First-principles data

r2SCAN-D4//ωB97X-D3(BJ) predicts that dissociative electron capture by gaseous NSi2H6 to give SiH3NSiH2 + H⁻ (parent molecule: disilylaminyl radical) (remark: not checked against measurements) has a thermochemical onset at 0 K of 1.18 eV.
PBE0-D3(BJ)//ωB97X-D3(BJ) predicts that the electron-attachment-induced fragmentation of vapor-phase CHBrI into CHI⁻ and neutral Br (remark: not checked against measurements) has a thermochemical onset at 0 K of 1.49 eV.
PBE0-D3(BJ)//ωB97X-D3(BJ) gives the reaction LaH2(NH2)(g) + e⁻ → LaH2(g) + NH2⁺(g) + 2e⁻ (remark: not checked against measurements) a thermochemical onset at 0 K of 15.15 eV.
PBE0-D3(BJ)//ωB97X-D3(BJ) gives the gas-phase dissociative electron attachment e⁻ + GaMe2(CH2Ph) → GaMe2⁻ + CH2Ph (remark: not checked against measurements) a thermochemical onset at 0 K of 1.74 eV.
PBE0-D3(BJ)//ωB97X-D3(BJ) gives the gas-phase ion-pair formation e⁻ + YH(vinyl)2 → Y(vinyl)2⁺ + H⁻ + e⁻ (remark: not checked against measurements) a thermochemical onset at 0 K of 7.67 eV.
ωB97M-V//ωB97X-D3(BJ) gives the V(OH)2⁺ + OH + 2e⁻ channel in electron ionization of gas-phase V(OH)3 (remark: not checked against measurements) a thermochemical onset at 0 K of 11.48 eV.
r2SCAN-D4//ωB97X-D3(BJ) predicts that the reaction MoCl5(OH)(g) + e⁻ → MoCl5(g) + OH⁺(g) + 2e⁻ (remark: not checked against measurements) has a thermochemical onset at 0 K of 15.22 eV.
r2SCAN-D4//ωB97X-D3(BJ) gives the gas-phase dissociative ionization e⁻ + AlCl2(OtBu) → AlCl2 + OtBu⁺ (rearranged) + 2 e⁻ (remark: not checked against measurements) a thermochemical onset at 0 K of 10.59 eV.
CCSD(T)//ωB97X-D3(BJ) predicts that the gas-phase ion-pair formation e⁻ + Zn(SMe) → Zn⁺ + SMe⁻ + e⁻ (remark: not checked against measurements) has a thermochemical onset at 0 K of 8.53 eV.
CCSD(T)//ωB97X-D3(BJ) predicts that electron-induced dipolar dissociation (DD) of an isolated Ir(OH) molecule into Ir⁺ and [OH]⁻ (remark: not checked against measurements; a ground state's spin is unsure) has a thermochemical onset at 0 K of 10.25 eV.
B2GP-PLYP-D3(BJ)//ωB97X-D3(BJ) gives the gas-phase ion-pair formation e⁻ + SiH(OMe) → Si(OMe)⁺ + H⁻ + e⁻ (remark: not checked against measurements) a thermochemical onset at 0 K of 8.72 eV.
CCSD(T)//ωB97X-D3(BJ) predicts that the gas-phase dissociative electron attachment e⁻ + GaH(OiPr) → GaH⁻ + OiPr (remark: not checked against measurements) has a thermochemical onset at 0 K of 2.33 eV.